Simulation summary

Task: estimate the HISS result for the V_SiH_3 complex near the SiO$_2$/Si$_{0.75}$Ge$_{0.25}$(001) interface with the Si$_{0.75}$Ge$_{0.25}$ strained to Si (at a depth of 3.5 Å in the Si$_{0.75}$Ge$_{0.25}$ from interface 1) (remark: one site in one model; a nearby site is lower; a lower state of another sort isn't counted; not checked against measurements).
Answer: E$_b$ relative to 3 free H atoms (positive if bound), at fixed charge q = +1 9.63 eV and binding energy vs. 3 free H atoms (bound if > 0), Fermi energy at the conduction-band minimum of Si$_{0.75}$Ge$_{0.25}$ 9.30 eV

Q: What does HSE06 give for a Ga vacancy with added 3 H near the interface of Al2O3 on As-terminated In0.5Ga0.5As(001) (5.4 Å deep in In$_{0.5}$Ga$_{0.5}$As, interface 1, top As-terminated In$_{0.5}$Ga$_{0.5}$As(001)/Al$_2$O$_3$ interface) (remark: one site in one model; the defect moves or rebonds away from this site; not checked against measurements)?
A: The E$_b$ relative to 3 free H atoms (positive if bound), at fixed charge q = +2 is 7.37 eV, the E$_b$ relative to 3 free H atoms (positive if bound), at fixed charge q = +1 is 6.95 eV, the E$_b$ relative to 3 free H atoms (positive if bound), at fixed charge q = 0 is 8.37 eV, the energy to remove 3 H atoms to the free-atom limit, Fermi level at the top of the In$_{0.5}$Ga$_{0.5}$As valence band is 7.53 eV, the E$_b$ relative to 3 isolated H atoms (E$_b$ > 0 if bound), E$_F$ at midgap of In$_{0.5}$Ga$_{0.5}$As is 7.79 eV and the binding energy vs. 3 free H atoms (bound if > 0), Fermi energy at the conduction-band minimum of In$_{0.5}$Ga$_{0.5}$As is 8.05 eV.

Q: What does HISS give for a Si vacancy with 3 added H atoms near the HfO$_2$/Si(001) interface (top interface HfO$_2$/Si(001), no. 1, 3.1 Å on the Si side) (remark: one site in one model; includes a wider rearrangement of the stack; the carrier is trapped on other atoms nearby; not checked against measurements)?
A: The E$_b$ relative to 3 free H atoms (positive if bound), at fixed charge q = +1 is 8.22 eV.

Q: What does HSE06 give for the Ga vacancy-3H complex in the near-interface region of Al$_2$O$_3$ on GaN(0001) (3.4 Å inside GaN from interface 1, Al$_2$O$_3$/GaN on the (0001) Ga face) (remark: one site in one model; includes a wider rearrangement of the stack; not checked against measurements)?
A: The E$_b$ relative to 3 free H atoms (positive if bound), at fixed charge q = 0 is 14.44 eV and the binding energy vs. 3 free H atoms (bound if > 0), Fermi energy at the conduction-band minimum of GaN is 9.79 eV.